DFT results

HfO2 (amorphous, 6.7 surface OH per nm²), surface Hf atom (bonded to 6 O, and to Cl of the adsorbate; 3.3 Å below the adsorbate-free surface's top heavy atom) beside intact adsorbed SiMe3Cl, coverage 0.84 × 10¹⁴ cm⁻² by r2SCAN ΔSCF on r2SCAN+rVV10 geometries (remark: its lab check passed, but had no case like this; one small patch, and a learned potential made the glass; less sure for a transition metal in a compound) => ΔE_B(Hf 4f7/2) relative to the substrate line 0.27 eV, initial-state Hf 4f7/2 chemical shift referenced to the substrate signal 0.21 eV, final-state relaxation term in BE(Hf 4f7/2) − BE(substrate Hf 4f7/2) 0.06 eV